## Cu (copper) in #225, pair of substitutional ruthenium atoms on the Cu sublattice, supercell of 108 sites, pair distance 3.64 Å, ideal sites 3.57 Å apart, 4 shared host neighbours
r²SCAN results
magnetic moment on the Ru atom: 0.00 μB